Computed values

Q: What does r2SCAN give for orthorhombic LaMgTiN<sub>3</sub> [Pnma]?
A: The cell volume per atom is 14.8 A^3/atom.

Task: estimate the r2SCAN result for cubic Fe<sub>3</sub>Ni [Pm-3n].
Answer: cell volume per atom 11.7 A^3/atom

Q: What does r²SCAN+rVV10 give for monoclinic GeTeSe<sub>4</sub> [P2<sub>1</sub>/m]?
A: The cell volume per atom is 27.2 A^3/atom.

Task: estimate the r2SCAN result for trigonal Al<sub>2</sub>SnSi<sub>2</sub> [P-3m1].
Answer: cell volume per atom 20.4 A^3/atom

Q: What does r2SCAN give for tetragonal Sc<sub>6</sub>Fe<sub>16</sub>Si<sub>7</sub> [I4/mmm]?
A: The cell volume per atom is 13.7 A^3/atom.

Q: What does r²SCAN+rVV10 give for orthorhombic ScSBr [Pmmn]?
A: The cell volume per atom is 25.3 A^3/atom.

Task: estimate the r2SCAN result for monoclinic BaGa<sub>2</sub>GeTe<sub>5</sub> [Pm].
Answer: cell volume per atom 37.5 A^3/atom

Q: What does r²SCAN+U give for triclinic VOF [P1]?
A: The cell volume per atom is 10.8 A^3/atom.

Task: estimate the r2SCAN result for DyYb [P-6m2].
Answer: cell volume per atom 32.6 A^3/atom

Task: estimate the r²SCAN+rVV10 result for monoclinic In<sub>4</sub>BiSb<sub>3</sub> [P2/m].
Answer: cell volume per atom 35.1 A^3/atom

Q: What does HSE06 give for tetragonal Cd<sub>3</sub>BeTe<sub>4</sub> [I-42m]?
A: The cell volume per atom is 31.6 A^3/atom.

Q: What does r²SCAN+rVV10 give for HgBeSe2 [R3m]?
A: The cell volume per atom is 22.5 A^3/atom.